crystal & system & functional & remark & effective U of the defect [eV] \\
\hline
O at an interstitial site in amorphous In-Ga-Zn oxide (In:Ga:Zn = 1:4:1 at. ratio) & site whose q = 0 relaxed structure is a peroxide, cation distances 1.92 Å (Ga) and 1.95 Å (Ga) for one O, 2.03 Å (Ga) and 2.06 Å (Zn) for the other & DD-PBE0 & a learned potential made the glass; not checked against measurements, and a related check on crystals missed; a single hole may be bound too weakly; one site in one model; includes a lasting rearrangement of the glass & -0.81 \\